DFT results

PBEsol gives TiGe3O8 (space group No. 12) a calculated lowest direct bandgap of 1.941 eV.

WC gives Lu3SeP2 (space group No. 71) (remark: without LO-TO splitting) a highest-frequency Γ mode without LO–TO splitting of 324 1/cm.